Relaxed structures from a DFT study of the reaction Rh(hfac)(CO)2* → Rh(CF3C(O)CC(CF3)O)(CO)2* + H* on Rh(111) precovered with 2.5 CH3 per nm²

They can include metastable forms and reference structures, such as a clean host or a free molecule. Learned potentials proposed many of the starting structures, and made any amorphous part.

A slab (C4H12Rh100), relaxed in rev-vdW-DF2 with the first 50 atoms held:
116
Lattice="13.4753 0 0 -6.7377 11.67 0 0 0 25" pbc="T T F"
Rh 0 1.556 6
Rh 2.695 1.556 6
Rh 5.39 1.556 6
Rh 8.085 1.556 6
Rh 10.78 1.556 6
Rh -1.347 3.89 6
Rh 1.348 3.89 6
Rh 4.043 3.89 6
Rh 6.738 3.89 6
Rh 9.433 3.89 6
Rh -2.695 6.224 6
Rh 0 6.224 6
Rh 2.695 6.224 6
Rh 5.39 6.224 6
Rh 8.085 6.224 6
Rh -4.043 8.558 6
Rh -1.347 8.558 6
Rh 1.348 8.558 6
Rh 4.043 8.558 6
Rh 6.738 8.558 6
Rh -5.39 10.892 6
Rh -2.695 10.892 6
Rh 0 10.892 6
Rh 2.695 10.892 6
Rh 5.39 10.892 6
Rh 1.348 0.778 8.2
Rh 4.043 0.778 8.2
Rh 6.738 0.778 8.2
Rh 9.433 0.778 8.2
Rh 12.128 0.778 8.2
Rh 0 3.112 8.2
Rh 2.695 3.112 8.2
Rh 5.39 3.112 8.2
Rh 8.085 3.112 8.2
Rh 10.78 3.112 8.2
Rh -1.347 5.446 8.2
Rh 1.348 5.446 8.2
Rh 4.043 5.446 8.2
Rh 6.738 5.446 8.2
Rh 9.433 5.446 8.2
Rh -2.695 7.78 8.2
Rh 0 7.78 8.2
Rh 2.695 7.78 8.2
Rh 5.39 7.78 8.2
Rh 8.085 7.78 8.2
Rh -4.043 10.114 8.2
Rh -1.347 10.114 8.2
Rh 1.348 10.114 8.2
Rh 4.043 10.114 8.2
Rh 6.738 10.114 8.2
Rh -0.001 0.013 10.374
Rh 2.692 0.003 10.353
Rh 5.389 0.003 10.357
Rh 8.087 0.001 10.356
Rh 10.786 0.007 10.358
Rh -1.341 2.337 10.388
Rh 1.335 2.331 10.37
Rh 4.037 2.346 10.378
Rh 6.74 2.34 10.36
Rh 9.44 2.339 10.361
Rh -2.687 4.66 10.371
Rh -0.009 4.659 10.37
Rh 2.688 4.662 10.365
Rh 5.391 4.671 10.357
Rh 8.089 4.678 10.375
Rh -1.35 6.996 10.356
Rh 1.355 6.99 10.377
Rh 4.045 7 10.362
Rh 6.738 6.992 10.387
Rh 9.426 6.992 10.376
Rh -2.699 9.331 10.36
Rh 0.001 9.332 10.357
Rh 2.697 9.335 10.357
Rh 5.395 9.336 10.361
Rh 8.083 9.335 10.359
Rh 5.396 1.545 12.529
Rh 8.086 1.544 12.528
Rh 10.773 1.546 12.524
Rh 2.707 1.551 12.52
Rh 1.326 3.875 12.524
Rh 6.757 3.864 12.522
Rh 9.427 3.877 12.518
Rh -2.693 6.233 12.518
Rh 0.008 6.235 12.523
Rh -4.037 8.566 12.528
Rh -1.343 8.562 12.526
Rh 1.35 8.563 12.527
Rh 4.043 8.59 12.525
Rh 6.739 8.563 12.526
Rh -5.383 10.881 12.523
Rh -2.691 10.886 12.526
Rh 0.001 10.889 12.525
Rh 2.691 10.891 12.528
Rh 5.381 10.882 12.526
Rh 0.011 1.535 12.645
Rh -1.354 3.909 12.647
Rh 4.047 3.87 12.571
Rh 2.686 6.233 12.571
Rh 5.401 6.23 12.561
Rh 8.09 6.223 12.654
C 4.034 5.45 14.206
H 4.038 4.413 14.637
H 3.133 5.96 14.641
H 4.922 5.973 14.643
C 0.148 1.246 14.709
C -1.548 4.173 14.71
C 8.088 6.177 14.738
H 0.599 0.273 14.958
H -1.944 5.169 14.962
H 12.604 1.299 15.118
H 0.772 2.057 15.114
H 11.247 3.396 15.091
H -0.546 4.054 15.144
H 7.567 5.272 15.082
H 9.13 6.163 15.092
H 7.581 7.079 15.111
